* NbTi$_{4}$C$_{4}$ in C2/m, No. 12, (31-2) surface plane: the study of adsorption in HSE06+D4 (starting from r2SCAN's structures) H adsorption energy (HSE06+D4) -1.21 eV, N adsorption energy (HSE06+D4) -3.38 eV, HSE06-D4 adsorption energy of H relative to that of N 2.17 eV
* KHg(NO3)Cl2 in P63/mmc: r2SCAN+rVV10 net magnetization 0.0 μB/atom
* C2SO4F4 in P21/c, (010) surface: r2SCAN+rVV10 surface energy γ 0.1 J m-2
* Na5Gd4Si4O16F in I-4: r2SCAN ΔE$_{f}$ -3.2 eV/atom
* TaCo2B2 in C2/m: r2SCAN K$_{0}$ 233 GPa
* CrHfSi in Pnma, No. 62, (101) surface plane: r2SCAN WF 3.9 eV
* ordered BeTe$_{0.5}$Se$_{0.5}$ in I-42d, No. 122: r2SCAN+rVV10 shear elastic modulus 49 GPa, modulus of elasticity 120 GPa
* HgAgO$_{2}$ in P-1, No. 2: r2SCAN volume per atom 15 Å³/atom
* Al$_{15}$Rh$_{7}$Ti$_{8}$ in Imm2, No. 44, (112) surface plane: r2SCAN surface energy γ 2.1 J m-2
* TaHoCa$_{2}$O$_{6}$ in P2$_{1}$/c, No. 14: HSE06 (remark: 4f levels left out) calculated E$_{gap}$ 5.7 eV
* O₄PdPr₂ in Cmce, No. 64, neutral O vacancy defect: r2SCAN (remark: 4f moments left out) total magnetic moment change ΔM upon vacancy formation 0.00 μB
* Sc$_{3}$GeN$_{2}$ in P6$_{3}$/mmc, No. 194: r2SCAN+rVV10 net magnetization 0.0 μB/atom
* Ta$_{2}$SbO$_{6}$F in Imma, No. 74: r2SCAN+rVV10 volume per atom 14 Å³/atom
* Ru$_{2}$WLi in Fm-3m, No. 225: r2SCAN ΔE$_{f}$ -0.1 eV/atom
* Pd$_{5}$La$_{2}$Ge$_{2}$ in P4/mmm, No. 123: r2SCAN volume per atom 19 Å³/atom
* MgLa$_{2}$BaO$_{5}$ in Immm, No. 71: DD-RSH-CAM with spin-orbit coupling calculated DD-RSH-CAM minimum direct gap minus fundamental gap 0.21 eV